Computed values

Crystal; System; Functional; Remark; Lowest principal value of the force dipole tensor at defect charge q = -1, Fermi level at the top of the valence band (positive when it dilates the crystal) [eV]; Elastic dipole tensor, middle principal component, q = -1, EF at VBM, positive if the defect expands the lattice [eV]; Elastic dipole tensor, max. principal value (q = -1, EF at VBM, > 0 for expansion) [eV]
cubic yttrium sesquioxide; substitutional N on the O site (N(O)), most stable configuration of each charge state; r2SCAN; not checked against measurements; 2.7; 3.1; 5.2